Q: What does rSCAN give for a neutral W vacancy (V_W) in cubic ordered TaW0.5Mo0.5 (F-43m) (simulation box of 32 atoms)?
A: The electronic DOS in a window of about ±0.4 eV centered on the Fermi energy is 0.788 states/eV per atom.

Task: estimate the r²SCAN-L result for a substitutional Hf impurity at the Yb site (Hf_Yb) in monoclinic YbH2O2Cl (P21/m) (doped with 12.5% hafnium).
Answer: electronic DOS in a window of about ±0.4 eV centered on the Fermi energy 0.104 states/eV per atom

Task: estimate the hybrid DFT (HSE06) result for a substitutional vanadium impurity at the W site in tetragonal TaWMo3 (I4mm) (sublattice concentration 1/5).
Answer: electronic DOS in a window of about ±0.4 eV centered on the Fermi energy 0.318 states/eV per atom

Task: estimate the DFT (r2SCAN) result for inverse Heusler Fe2CoSi.
Answer: electronic DOS in a window of about ±0.4 eV centered on the Fermi energy 0.514 states/eV per atom, spin polarization ratio near the Fermi energy -4.15 % and largest local spin magnetic moment μ_spin 2.827 Bohr magnetons

Task: estimate the hybrid DFT (HSE06) result for Y4SiPSe2 (P2/m).
Answer: electronic DOS in a window of about ±0.4 eV centered on the Fermi energy 0.214 states/eV per atom, arithmetic mean of the Voigt and Reuss shear moduli 53.97 GPa, Hill-averaged Young's modulus 131.8 GPa, Hill-averaged Poisson ratio 0.221, aggregate compressional wave velocity V_P 5.510 km/s and transverse acoustic velocity v_T in polycrystalline form 3.297 km/s

Q: What does HSEsol give for a neutral La vacancy (V_La) (13-fold site) in trigonal La9Co2Sn3 (P-3m1) (simulation box of 28 atoms)?
A: The electronic DOS in a window of about ±0.4 eV centered on the Fermi energy is 0.620 states/eV per atom.

Task: estimate the OFR2 result for a neutral C interstitial (C_i) in tetragonal Y5AgCu2 (I4/mcm) (simulation box of 32 atoms).
Answer: electronic DOS in a window of about ±0.4 eV centered on the Fermi energy 1.098 states/eV per atom

Task: estimate the DFT (r2SCAN) result for a neutral Ba vacancy (18-fold site) in Ba3In3Ga2 (P63/mmc) (32-atom cell).
Answer: electronic DOS in a window of about ±0.4 eV centered on the Fermi energy 0.527 states/eV per atom